Simulation summary

When C2CaO6Sr [R-3] is calculated with r²SCAN, the electronic permittivity by r2SCAN is 2.56.

We ran r²SCAN on BaZn2F6 [P63/mcm] and found that its electronic permittivity by r2SCAN is 2.22.

We ran r²SCAN on Be3P4O13 [P1] and found that its electronic permittivity by r2SCAN is 2.28.

We ran r²SCAN on HLaSe [P63/mmc] and found that its electronic permittivity by r2SCAN is 7.26.

When PbThF6 [P-6] is calculated with r²SCAN, the electronic permittivity by r2SCAN is 2.66.

We ran r²SCAN on N2Na2O5 [P1] and found that its electronic permittivity by r2SCAN is 2.11.

We ran r²SCAN on the potassium fluoride KF3 [R-3m] and found that its electronic permittivity by r2SCAN is 2.01.

We ran r²SCAN on Mg3PoS2 [Cmc21] and found that its electronic permittivity by r2SCAN is 4.71.

We ran r²SCAN on CsS4SiY [P212121] and found that its electronic permittivity by r2SCAN is 4.30.

We ran r²SCAN on B4Hf3O12 [I432] and found that its electronic permittivity by r2SCAN is 3.77.

We ran r²SCAN on the potassium silver phosphide K5AgP2 [R-3m] and found that its electronic permittivity by r2SCAN is 5.23.

We ran r²SCAN on chalcopyrite magnesium silicon arsenide and found that its electronic permittivity by r2SCAN is 8.71.

We ran r²SCAN on ZnHfN2 [P3m1] and found that its electronic permittivity by r2SCAN is 7.47.

We ran r²SCAN on the lead gallium tantalum oxide Pb2GaTaO6 [Fm-3m] and found that its electronic permittivity by r2SCAN is 6.00.

We ran r²SCAN on the rubidium sodium copper sulfide RbNaCu6S4 [Cm] and found that its electronic permittivity by r2SCAN is 7.41.

We ran r²SCAN on the barium strontium lead oxide Ba2SrPb2O7 [Cm] and found that its electronic permittivity by r2SCAN is 5.27.

We ran r²SCAN on the calcium palladium iodide Ca2PdI2 [P-3m1] and found that its electronic permittivity by r2SCAN is 7.36.

We ran r²SCAN on the sodium lithium gold oxide Na4LiAu3O4 [Pmn21] and found that its electronic permittivity by r2SCAN is 4.03.

We ran r²SCAN on the rubidium lithium yttrium fluoride Rb2LiYF6 [Fm-3m] and found that its electronic permittivity by r2SCAN is 2.14.

When BeMgO4Si [I-4] is calculated with r²SCAN, the electronic permittivity by r2SCAN is 2.67.

We ran r²SCAN on chalcopyrite copper aluminum sulfide and found that its electronic permittivity by r2SCAN is 5.97.

We ran r²SCAN on BBeF5 [Cmc21] and found that its electronic permittivity by r2SCAN is 1.69.

When CdK2N12 [I-4] is calculated with r²SCAN, the electronic permittivity by r2SCAN is 2.49.

When Cl6Rb2Si [Fm-3m] is calculated with r²SCAN, the electronic permittivity by r2SCAN is 2.77.

We ran r²SCAN on the rhodium niobium oxide RhNbO4 [I41md] and found that its electronic permittivity by r2SCAN is 8.65.

We ran r²SCAN on BiB2AsO6 [P21] and found that its electronic permittivity by r2SCAN is 2.21.

We ran r²SCAN on cubic potassium chlorate(VII) [F-43m] and found that its electronic permittivity by r2SCAN is 2.04.

We ran r²SCAN on the potassium lead oxide K4PbO3 [P-1] and found that its electronic permittivity by r2SCAN is 3.27.

We ran r²SCAN on magnesium indium telluride [I-42m] and found that its electronic permittivity by r2SCAN is 7.73.

We ran r²SCAN on matteuccite (NaHSO4·H2O) and found that its electronic permittivity by r2SCAN is 2.17.

When the lead platinum iodide Pb2PtI6 [C2/m] is calculated with r²SCAN, the electronic permittivity by r2SCAN is 6.40.

When the cesium lutetium oxide CsLuO2 [R-3m] is calculated with r²SCAN, the electronic permittivity by r2SCAN is 3.92.